DFT results

EAM (force field) gives TiW3Fe8 in P3m1 a shear modulus (Hill average) of 96.13 GPa, a Young's modulus (Hill average) of 253.4 GPa, an elastic constant C11 of 373.5 GPa, an elastic constant C12 of 164.8 GPa, an elastic constant C13 of 161.2 GPa and an elastic constant C33 of 368.0 GPa.

PBEsol predicts that tetragonal ordered SrZr$_{0.5}$Ti$_{0.5}$O$_3$ (100) in I4/m (thickness t = 11.2 Å) has a surface energy of 1.11 J/m2.